Simulation summary

Calculations on rutile TiO2 with 1 Ti replaced by Er and 1 interstitial hydrogen in a supercell of 8 formula units (stress-free P1 cell, most stable atomic arrangement found, axes from the ideal rutile unit cell (a ≤ b)) with PBEsol on r2SCAN+rVV10 geometries (remark: this method missed its lab check) yield an electronic dielectric constant along a of 6.27, a high-frequency relative permittivity ε∞ in the b direction of 6.33 and a high-frequency dielectric constant along c of 7.13.
With PBEsol on r2SCAN+rVV10 geometries, we obtain for TiO2 (rutile) (film orientation: (001), imposed fraction of misfit to WO2: 50%, space group: I-4, axes: ideal rutile with a ≤ b) (remark: this method missed its lab check) an electronic dielectric constant along a of 6.49, a high-frequency relative permittivity ε∞ in the b direction of 6.49 and a high-frequency dielectric constant along c of 8.43.
Calculations on a rutile TiO2/GeO2 (100) superlattice (layer thicknesses of 3 and 1 cation planes, stress-free P2/m structure, axes labeled as in ideal rutile) with DFT (LDA) (remark: the same calculation in PBEsol on the r2SCAN+rVV10 structure missed its lab check) yield an electronic dielectric constant along a of 6.32, a high-frequency relative permittivity ε∞ in the b direction of 6.38 and a high-frequency dielectric constant along c of 7.83.
Calculations on BaTiO3 (perovskite, 8 f.u. cell, 7 Sn in place of Ti) (one quasi-random cell, stress-free, space group Pm-3m, pseudocubic axes a ≤ b ≤ c) with DFT (LDA) (remark: the same calculation in PBEsol on the r2SCAN+rVV10 structure missed its lab check) yield an electronic dielectric constant along a of 4.85, a high-frequency relative permittivity ε∞ in the b direction of 4.85 and a high-frequency dielectric constant along c of 4.85.
Calculations on perovskite PbTiO3 ((001) film at +2% biaxial strain, space group Amm2, pseudocubic axes a ≤ b) with PBEsol on r2SCAN+rVV10 geometries (remark: this method missed its lab check) yield an electronic dielectric constant along a of 7.07, a high-frequency relative permittivity ε∞ in the b direction of 7.07 and a high-frequency dielectric constant along c of 7.49.
Calculations on Ruddlesden-Popper Ba3Sn2O7 (stress-free, space group I4/mmm, the ideal Ruddlesden-Popper cell's axes a ≤ b) with DFT (LDA) (remark: the same calculation in PBEsol on the r2SCAN+rVV10 structure missed its lab check) yield an electronic dielectric constant along a of 4.48, a high-frequency relative permittivity ε∞ in the b direction of 4.48 and a high-frequency dielectric constant along c of 4.56.
Calculations on CaTiO3 (perovskite, 8 f.u. cell, 2 Hf in place of Ti) (SQS, no configurational averaging, zero stress, space group: P21, pseudocubic axes: a ≤ b ≤ c) with PBEsol on r2SCAN+rVV10 geometries (remark: this method missed its lab check) yield an electronic dielectric constant along a of 5.69, a high-frequency relative permittivity ε∞ in the b direction of 5.64 and a high-frequency dielectric constant along c of 5.53.
With DFT (PBEsol), we obtain for CaTiO3 (perovskite, 8 f.u. cell, 6 Zr in place of Ti) (SQS, no configurational averaging, zero stress, space group: P21, pseudocubic axes: a ≤ b ≤ c) (remark: the same calculation in PBEsol on the r2SCAN+rVV10 structure missed its lab check) an electronic dielectric constant along a of 4.99, a high-frequency relative permittivity ε∞ in the b direction of 4.95 and a high-frequency dielectric constant along c of 4.79.
With PBEsol on r2SCAN+rVV10 geometries, we obtain for (Y, Ta) co-doped rutile TiO2 with 1 Y and 1 Ta on Ti sites in 8 formula units (space group Cm, lowest-energy configuration sampled, fully relaxed at zero pressure, a ≤ b in the parent rutile frame) (remark: this method missed its lab check) an electronic dielectric constant along a of 6.25, a high-frequency relative permittivity ε∞ in the b direction of 6.25 and a high-frequency dielectric constant along c of 7.25.
With PBEsol on r2SCAN+rVV10 geometries, we obtain for perovskite SrTiO3 with 2 interstitial H and 1 Sr vacancy in 8 formula units (lowest arrangement found, stress-free, space group Pm, pseudocubic axes a ≤ b ≤ c) (remark: this method missed its lab check) an electronic dielectric constant along a of 5.94, a high-frequency relative permittivity ε∞ in the b direction of 5.57 and a high-frequency dielectric constant along c of 5.66.
Calculations on an anatase TiO2 supercell of 12 formula units with 2 Ti replaced by Gd and 1 O vacancy (most stable configuration found, fully relaxed cell, P1 symmetry, ideal anatase axes with a ≤ b) with PBEsol on r2SCAN+rVV10 geometries (remark: this method missed its lab check; the anatase cell is partly reconstructed) yield an electronic dielectric constant along a of 5.98, a high-frequency relative permittivity ε∞ in the b direction of 5.74 and a high-frequency dielectric constant along c of 6.02.
With DFT (LDA), we obtain for TiO2 (rutile) ((001) thin film, 0% in-plane biaxial strain, P42/mnm structure, parent rutile axes a ≤ b) (remark: the same calculation in PBEsol on the r2SCAN+rVV10 structure missed its lab check) an electronic dielectric constant along a of 7.44, a high-frequency relative permittivity ε∞ in the b direction of 7.44 and a high-frequency dielectric constant along c of 8.87.
Calculations on rutile TiO2 with 1 Sc for Ti and 1 P for Ti in 8 formula units (lowest arrangement found, stress-free, space group Cm, the ideal rutile cell's axes a ≤ b) with DFT (PBEsol) (remark: the same calculation in PBEsol on the r2SCAN+rVV10 structure missed its lab check) yield an electronic dielectric constant along a of 6.01, a high-frequency relative permittivity ε∞ in the b direction of 6.01 and a high-frequency dielectric constant along c of 7.39.
With DFT (PBEsol), we obtain for the perovskite compound PbZrO3 (space group R3c, zero stress, pseudocubic axes with a ≤ b ≤ c) (remark: the same calculation in PBEsol on the r2SCAN+rVV10 structure missed its lab check) an electronic dielectric constant along a of 6.25, a high-frequency relative permittivity ε∞ in the b direction of 6.26 and a high-frequency dielectric constant along c of 6.26.
With DFT (PBEsol), we obtain for Ca2ZrO4 in the Ruddlesden-Popper structure ((001) epilayer with 0% biaxial strain, Pbca structure, axes follow the ideal RP unit cell, labeled so that a ≤ b) (remark: the same calculation in PBEsol on the r2SCAN+rVV10 structure missed its lab check) an electronic dielectric constant along a of 4.21, a high-frequency relative permittivity ε∞ in the b direction of 4.21 and a high-frequency dielectric constant along c of 4.09.
Calculations on perovskite SrTiO3 with 2 Nd for Sr and 1 Sr vacancy in 4 formula units (lowest arrangement found, stress-free, space group Cm, pseudocubic axes a ≤ b ≤ c) with DFT (PBEsol) (remark: the same calculation in PBEsol on the r2SCAN+rVV10 structure missed its lab check) yield an electronic dielectric constant along a of 6.35, a high-frequency relative permittivity ε∞ in the b direction of 6.30 and a high-frequency dielectric constant along c of 6.28.
Calculations on SrTiO3 (perovskite, 8 f.u. cell, 4 Ca in place of Sr) (one quasi-random cell, (001) film at -3% biaxial strain, space group P42mc, pseudocubic axes a ≤ b) with DFT (LDA) (remark: the same calculation in PBEsol on the r2SCAN+rVV10 structure missed its lab check; for one orientation of the dopants) yield an electronic dielectric constant along a of 5.86, a high-frequency relative permittivity ε∞ in the b direction of 5.86 and a high-frequency dielectric constant along c of 5.14.
With DFT (LDA), we obtain for the perovskite compound LaScO3 (P21/c phase, (111) film, biaxial strain of +2%, a ≤ b ≤ c in pseudocubic notation) (remark: the same calculation in PBEsol on the r2SCAN+rVV10 structure missed its lab check) an electronic dielectric constant along a of 5.14, a high-frequency relative permittivity ε∞ in the b direction of 5.14 and a high-frequency dielectric constant along c of 4.98.
With r2SCAN+rVV10, we obtain for TiO2 in the anatase structure with Ti-site substitution of 6 Hf per 8 f.u. (single SQS, zero stress, space group C2/m, ideal anatase axes with a ≤ b) (remark: not checked against measurements; from finite fields, so perhaps 2-3% low) an electronic dielectric constant along a of 4.38, a high-frequency relative permittivity ε∞ in the b direction of 4.35 and a high-frequency dielectric constant along c of 4.18.
With DFT (LDA), we obtain for the perovskite compound GdScO3 (epitaxial (001) film, -2% in-plane biaxial strain, P21/m symmetry, axes apc ≤ bpc) (remark: the same calculation in PBEsol on the r2SCAN+rVV10 structure missed its lab check) an electronic dielectric constant along a of 4.98, a high-frequency relative permittivity ε∞ in the b direction of 4.69 and a high-frequency dielectric constant along c of 4.97.
With DFT (LDA), we obtain for rutile TiO2 with 2 Ti replaced by Al and 2 interstitial lithium in a supercell of 8 formula units (stress-free C2 cell, most stable atomic arrangement found, axes from the ideal rutile unit cell (a ≤ b)) (remark: the same calculation in PBEsol on the r2SCAN+rVV10 structure missed its lab check) an electronic dielectric constant along a of 5.51, a high-frequency relative permittivity ε∞ in the b direction of 5.56 and a high-frequency dielectric constant along c of 6.57.
Calculations on La/Al co-doped CaTiO3 perovskite (1 La replacing Ca and 1 Al replacing Ti per 8 f.u.) (SQS, no configurational averaging, zero stress, space group: P1, pseudocubic axes: a ≤ b ≤ c) with DFT (LDA) (remark: the same calculation in PBEsol on the r2SCAN+rVV10 structure missed its lab check) yield an electronic dielectric constant along a of 5.96, a high-frequency relative permittivity ε∞ in the b direction of 6.02 and a high-frequency dielectric constant along c of 5.98.
Calculations on (Ga, Ta) co-doped rutile TiO2 with 2 Ga and 2 Ta on Ti sites in 8 formula units (space group Cm, lowest-energy configuration sampled, fully relaxed at zero pressure, a ≤ b in the parent rutile frame) with PBEsol on r2SCAN+rVV10 geometries (remark: this method missed its lab check) yield an electronic dielectric constant along a of 5.98, a high-frequency relative permittivity ε∞ in the b direction of 5.98 and a high-frequency dielectric constant along c of 6.76.
With DFT (PBEsol), we obtain for rutile TiO2 with 1 Dy for Ti and 1 interstitial H in 8 formula units (lowest arrangement found, stress-free, space group P1, the ideal rutile cell's axes a ≤ b) (remark: the same calculation in PBEsol on the r2SCAN+rVV10 structure missed its lab check) an electronic dielectric constant along a of 6.13, a high-frequency relative permittivity ε∞ in the b direction of 6.17 and a high-frequency dielectric constant along c of 6.99.
With DFT (LDA), we obtain for Y-doped anatase TiO2 with 2 Y on the Ti sublattice and 2 H at interstitial sites per 8 f.u. (most stable configuration found, fully relaxed cell, P1 symmetry, ideal anatase axes with a ≤ b) (remark: the same calculation in PBEsol on the r2SCAN+rVV10 structure missed its lab check; the anatase cell is partly reconstructed) an electronic dielectric constant along a of 6.13, a high-frequency relative permittivity ε∞ in the b direction of 5.28 and a high-frequency dielectric constant along c of 5.59.
With DFT (LDA), we obtain for oxygen-deficient Sr-doped rutile TiO2 (1 Ti-site Sr and 1 O vacancy in 8 f.u.) (space group Cm, lowest-energy configuration sampled, fully relaxed at zero pressure, a ≤ b in the parent rutile frame) (remark: the same calculation in PBEsol on the r2SCAN+rVV10 structure missed its lab check; its symmetry isn't settled) an electronic dielectric constant along a of 5.29, a high-frequency relative permittivity ε∞ in the b direction of 5.29 and a high-frequency dielectric constant along c of 5.88.
With DFT (LDA), we obtain for anatase TiO2 with 1 Ce for Ti in 16 formula units (stress-free, space group C2, the ideal anatase cell's axes a ≤ b) (remark: the same calculation in PBEsol on the r2SCAN+rVV10 structure missed its lab check) an electronic dielectric constant along a of 6.85, a high-frequency relative permittivity ε∞ in the b direction of 6.85 and a high-frequency dielectric constant along c of 6.25.
With PBEsol on r2SCAN+rVV10 geometries, we obtain for rutile TiO2 with 1 Ti replaced by Mg and 2 O by F in a supercell of 8 formula units (stress-free C2/m cell, most stable ordering found, in the frame of the ideal rutile cell with a ≤ b) (remark: this method missed its lab check) an electronic dielectric constant along a of 5.92, a high-frequency relative permittivity ε∞ in the b direction of 5.92 and a high-frequency dielectric constant along c of 7.12.
With DFT (LDA), we obtain for a perovskite (SrHfO3)_8 cell with Mg occupying 1 and Nb occupying 2 of the Hf positions (zero-stress geometry in P-1, lowest-energy atomic arrangement found, axes chosen so that apc ≤ bpc ≤ cpc) (remark: the same calculation in PBEsol on the r2SCAN+rVV10 structure missed its lab check) an electronic dielectric constant along a of 4.59, a high-frequency relative permittivity ε∞ in the b direction of 4.63 and a high-frequency dielectric constant along c of 4.61.
Calculations on rutile TiO2 with 1 Ti replaced by B and 1 interstitial hydrogen in a supercell of 8 formula units (stress-free P1 cell, most stable atomic arrangement found, axes from the ideal rutile unit cell (a ≤ b)) with DFT (LDA) (remark: the same calculation in PBEsol on the r2SCAN+rVV10 structure missed its lab check) yield an electronic dielectric constant along a of 6.43, a high-frequency relative permittivity ε∞ in the b direction of 6.36 and a high-frequency dielectric constant along c of 7.50.
With DFT (PBEsol), we obtain for an anatase TiO2 supercell of 8 formula units with 2 Ti replaced by Sc and 1 O vacancy (most stable configuration found, fully relaxed cell, P1 symmetry, ideal anatase axes with a ≤ b) (remark: the same calculation in PBEsol on the r2SCAN+rVV10 structure missed its lab check; the anatase cell is probably only metastable; the anatase cell is partly reconstructed) an electronic dielectric constant along a of 5.49, a high-frequency relative permittivity ε∞ in the b direction of 5.29 and a high-frequency dielectric constant along c of 5.52.
With DFT (PBEsol), we obtain for Mg-doped anatase TiO2 with 1 Mg on the Ti sublattice and 2 H at interstitial sites per 16 f.u. (most stable configuration found, fully relaxed cell, P1 symmetry, ideal anatase axes with a ≤ b) (remark: the same calculation in PBEsol on the r2SCAN+rVV10 structure missed its lab check) an electronic dielectric constant along a of 6.47, a high-frequency relative permittivity ε∞ in the b direction of 6.49 and a high-frequency dielectric constant along c of 5.84.